First-principles data

V$_2$RuSi (space group Ama2, No. 40)
functional: r²SCAN
shear modulus: 136 GPa
Young's modulus E: 345 GPa
Poisson coefficient: 0.27
mass density: 7.53 g/cm³
bulk modulus (K): 246 GPa
universal anisotropic index: 0.07

Sc6Pd5Ge (space group P2/m)
functional: r²SCAN
number of electrons in occupied 4p states per Ge atom: 3.4
E$_F$-referenced center of mass of the occupied Ge 4p partial DOS: -2.80 eV

Cs2MgZnCl6 (space group R-3m)
functional: r²SCAN+rVV10
m$_e$* (DOS): 0.62 mₑ
CB effective density of states at 300 K: 1.2e+19 per cm³
energy separation between the two lowest conduction bands: 0.83 eV
effective mass (holes): 3.3 mₑ
valence-band density-of-states effective mass: 2.7 mₑ
effective DOS N$_v$ (T = 300 K): 1.1e+20 per cm³

Hf$_2$Pt$_9$Au (space group P4/mmm, No. 123)
functional: r²SCAN
principal EFG component V$_{zz}$ at the Hf site: -1.62 ×10²¹ V/m²
asymmetry parameter of the electric field gradient at Hf: 0.00
Hf quadrupolar coupling constant C$_Q$ (absolute value): 132 MHz
highest zero-field quadrupole resonance frequency of the Hf nuclei: 28.3 MHz

Tl$_3$YU$_2$Se$_6$ (space group C2/m, No. 12)
functional: r²SCAN+rVV10
modulus of the U atomic spin moment with SO coupling: 2.47 Bohr magnetons

Ba7Pd4Au (space group Cm)
functional: r²SCAN
ρλ figure of merit along the worst transport axis: 52.1 ×10⁻¹⁶ Ω m²

Pd7InBi2Sb2 (space group C2/m)
functional: r²SCAN
number of electrons in occupied 6s states per Bi atom: 1.8
E$_F$-referenced center of mass of the occupied Bi 6s partial DOS: -10.88 eV
number of electrons in occupied 6p states per Bi atom: 3.0
E$_F$-referenced center of mass of the occupied Bi 6p partial DOS: -3.02 eV
number of electrons in occupied 5s states per Sb atom: 1.7
E$_F$-referenced center of mass of the occupied Sb 5s partial DOS: -9.62 eV

BaMoF6 (space group R-3)
functional: HSE
computed minimum direct band gap: 2.37 eV

CuBi$_2$ (space group C2/m, No. 12)
functional: r²SCAN+rVV10
real part of the relative permittivity at 633 nm: -13
imaginary part of the dielectric function at 633 nm: 32

Co$_2$Be (space group I4/mmm, No. 139)
functional: r²SCAN
magnetic moment on the cobalt atom: 1.54 Bohr magnetons
magnetic moment on the beryllium atom: -0.09 Bohr magnetons

ZnNi$_3$B$_4$O$_{10}$ (space group P1, No. 1)
functional: HSE
computed minimum direct band gap: 5.34 eV

C$_{18}$H$_8$F$_6$N$_2$ (space group P2$_1$/c, No. 14)
functional: r²SCAN+rVV10
number of electrons in occupied 2p states per F atom: 5.1
F 2p-band center vs. VBM (occupied states): -5.74 eV